Simulation summary

compound; symmetry; functional; remark; result
V2AuGe; I4/mmm; r2SCAN; -; "maximum magnetic moment on an individual atom 1.78 μ_B; saturation magnetisation μ_0M_s 0.00 T; modulus of the electron spin polarization P(EF) 0.00 %; E(lowest non-FM order) − E(FM) -166 meV per magnetic atom"
Y₂CoTi₂N₅; #12; r2SCAN; the magnetic order is undecided; "maximum magnetic moment on an individual atom 1.74 μ_B; saturation magnetisation μ_0M_s 0.00 T; modulus of the electron spin polarization P(EF) 0.00 %; E(lowest non-FM order) − E(FM) -3 meV per magnetic atom"
Tl3FeI5; Pmma; r2SCAN+U+rVV10; -; "maximum magnetic moment on an individual atom 3.58 μ_B; saturation magnetisation μ_0M_s 0.00 T; E(lowest non-FM order) − E(FM) -14 meV per magnetic atom"
ReMnGe2; C2/m; r2SCAN; -; "maximum magnetic moment on an individual atom 2.83 μ_B; saturation magnetisation μ_0M_s 0.00 T; modulus of the electron spin polarization P(EF) 0.00 %; E(lowest non-FM order) − E(FM) -56 meV per magnetic atom"
CrRu₄Ga₂Al; #139; r2SCAN; -; "maximum magnetic moment on an individual atom 2.23 μ_B; saturation magnetisation μ_0M_s 0.13 T; modulus of the electron spin polarization P(EF) 56 %; E(lowest non-FM order) − E(FM) 10 meV per magnetic atom"
Co₂InAlO₆; #2; r2SCAN+U; -; "maximum magnetic moment on an individual atom 2.81 μ_B; saturation magnetisation μ_0M_s 0.00 T; E(lowest non-FM order) − E(FM) -60 meV per magnetic atom"
PdInF5; Pnna; r2SCAN; -; "maximum magnetic moment on an individual atom 1.41 μ_B; saturation magnetisation μ_0M_s 0.00 T; E(lowest non-FM order) − E(FM) -3 meV per magnetic atom"
Cu₄MgO₃; #71; r2SCAN; -; "maximum magnetic moment on an individual atom 0.27 μ_B; saturation magnetisation μ_0M_s 0.00 T; modulus of the electron spin polarization P(EF) 0.00 %; E(lowest non-FM order) − E(FM) -7 meV per magnetic atom"